DFT results

At the G₀W₀@r2SCAN, before the exciton level, trigonal Mg₂ZnO₃ [P3̄m1] shows a calculated QP gap Eg (G₀W₀, no e–h interaction) of 5.93 eV.

At the G₀W₀@r2SCAN, before the exciton level, triclinic Na₆MgTi₃Si₂O₈(PO₄)₄ [P1] shows a calculated QP gap Eg (G₀W₀, no e–h interaction) of 5.64 eV.

According to G₀W₀@r2SCAN, before the exciton, orthorhombic BaTm₂O₄ [Pnma] (remark: 4f levels left out) has a calculated QP gap Eg (G₀W₀, no e–h interaction) of 5.53 eV.

At the G₀W₀@r2SCAN, before the exciton level, orthorhombic perovskite lanthanum indate shows a calculated QP gap Eg (G₀W₀, no e–h interaction) of 4.70 eV.

At the G₀W₀@r2SCAN, before the exciton level, orthorhombic calcium scandate (CaSc₂O₄) [Pnma] shows a calculated QP gap Eg (G₀W₀, no e–h interaction) of 6.08 eV.

At the G₀W₀@r2SCAN, before the exciton level, Y3InO6 [R-3] shows a calculated QP gap Eg (G₀W₀, no e–h interaction) of 5.71 eV.

At the G₀W₀@r2SCAN, before the exciton level, tetragonal TiSn₂O₄ [P4₂/mbc] shows a calculated QP gap Eg (G₀W₀, no e–h interaction) of 2.47 eV.

According to G₀W₀@r2SCAN, before the exciton, BaSn3O4 [P-62c] has a calculated QP gap Eg (G₀W₀, no e–h interaction) of 3.05 eV.

At the G₀W₀@r2SCAN, before the exciton level, NbSbO4 [P-1] shows a calculated QP gap Eg (G₀W₀, no e–h interaction) of 4.00 eV.

At the G₀W₀@r2SCAN, before the exciton level, ilmenite-type MgSnO3 [R-3] shows a calculated QP gap Eg (G₀W₀, no e–h interaction) of 5.38 eV.

At the G₀W₀@r2SCAN, before the exciton level, monoclinic SrAlTaO₅ [C2/c] shows a calculated QP gap Eg (G₀W₀, no e–h interaction) of 6.32 eV.

According to G₀W₀@r2SCAN, before the exciton, cristobalite-type phosphorus oxynitride [I2₁2₁2₁] has a calculated QP gap Eg (G₀W₀, no e–h interaction) of 8.06 eV.

According to G₀W₀@r2SCAN, before the exciton, Cd2Sn2AsP3 [C2] has a calculated QP gap Eg (G₀W₀, no e–h interaction) of 0.93 eV.

According to G₀W₀@r2SCAN, before the exciton, tetragonal indium sulfide (In₂S₃) [I4₁/amd] has a calculated QP gap Eg (G₀W₀, no e–h interaction) of 2.07 eV.

At the G₀W₀@r2SCAN, before the exciton level, Ruddlesden-Popper Sr2TiO4 [I4/mmm] shows a calculated QP gap Eg (G₀W₀, no e–h interaction) of 4.01 eV.

At the G₀W₀@r2SCAN, before the exciton level, monoclinic HfGe₂O₆ [C2/c] shows a calculated QP gap Eg (G₀W₀, no e–h interaction) of 6.95 eV.

At the G₀W₀@r2SCAN, before the exciton level, orthorhombic YAlSiO₅ [Pbam] shows a calculated QP gap Eg (G₀W₀, no e–h interaction) of 7.55 eV.

At the G₀W₀@r2SCAN, before the exciton level, cubic ordered Cd₀.₂₅Zn₀.₇₅Se [P4̄3m] shows a calculated QP gap Eg (G₀W₀, no e–h interaction) of 2.42 eV.

At the G₀W₀@r2SCAN, before the exciton level, tetragonal Ti₃Sn₂O₁₀ [P4₂/mnm] shows a calculated QP gap Eg (G₀W₀, no e–h interaction) of 3.66 eV.

At the G₀W₀@r2SCAN, before the exciton level, Li6Si2O7 [P-421m] shows a calculated QP gap Eg (G₀W₀, no e–h interaction) of 8.38 eV.

At the G₀W₀@r2SCAN, before the exciton level, monoclinic Ag₂HgGeSe₃S [Cm] shows a calculated QP gap Eg (G₀W₀, no e–h interaction) of 0.74 eV.

At the G₀W₀@r2SCAN, before the exciton level, orthorhombic BaInAlTe₄ [I222] shows a calculated QP gap Eg (G₀W₀, no e–h interaction) of 2.34 eV.

According to G₀W₀@r2SCAN, before the exciton, tetragonal LiReO₂F₄ [P4̄2₁m] has a calculated QP gap Eg (G₀W₀, no e–h interaction) of 6.73 eV.

At the G₀W₀@r2SCAN, before the exciton level, orthorhombic lanthanum scandate [Pnma] shows a calculated QP gap Eg (G₀W₀, no e–h interaction) of 6.98 eV.

At the G₀W₀@r2SCAN, before the exciton level, monoclinic Ga₄SnO₈ [C2/m] shows a calculated QP gap Eg (G₀W₀, no e–h interaction) of 4.80 eV.

According to G₀W₀@r2SCAN, before the exciton, rhombohedral Y₆WO₁₂ [R3̄] has a calculated QP gap Eg (G₀W₀, no e–h interaction) of 5.20 eV.

According to G₀W₀@r2SCAN, before the exciton, RbSbB2O6 [Pmn21] has a calculated QP gap Eg (G₀W₀, no e–h interaction) of 6.39 eV.

According to G₀W₀@r2SCAN, before the exciton, rhombohedral SrAl₂As₂O₇ [R32] has a calculated QP gap Eg (G₀W₀, no e–h interaction) of 7.14 eV.

According to G₀W₀@r2SCAN, before the exciton, Sc3InS6 [R3] has a calculated QP gap Eg (G₀W₀, no e–h interaction) of 2.76 eV.

At the G₀W₀@r2SCAN, before the exciton level, LiInSiO₄ olivine shows a calculated QP gap Eg (G₀W₀, no e–h interaction) of 6.17 eV.

According to G₀W₀@r2SCAN, before the exciton, monoclinic SnTa₂O₆ [C2/c] has a calculated QP gap Eg (G₀W₀, no e–h interaction) of 3.76 eV.

At the G₀W₀@r2SCAN, before the exciton level, monoclinic hafnium molybdate [C2/c] shows a calculated QP gap Eg (G₀W₀, no e–h interaction) of 4.84 eV.